Calculated properties

At the r2SCAN level, an extra Rh atom in hydrogenated amorphous silicon carbonitride (SiCN:H) with 39% H (charge -1, mean over cells' lowest sites) (remark: this method missed its lab check; the glass is a bond-switching model) shows a nearest-neighbor distance of Rh of 1.70 angstrom.